Calculated properties

1. amorphous SiO₂ with a surface OH density of 4.1 nm⁻², band of the bend of CH bonded to two C and Ru (mixed with the C-C stretch of CH bonded to two C and Ru; the 2nd highest in wavenumber of 4 such; 2 modes per cell) at the reacting site before the step O-H* + O-Ru(C5H5)* → (O)2Ru* + CpH (earlier: RuCp2 binds at O-H and loses Cp as CpH), 1.5 nm² cell: r²SCAN+rVV10 (remark: such values missed their lab check in r2SCAN+rVV10; one small patch, and a learned potential made the glass) harmonic wavenumber of the band's lowest mode 1060 cm-1, harmonic wavenumber of the band's highest mode 1069 cm-1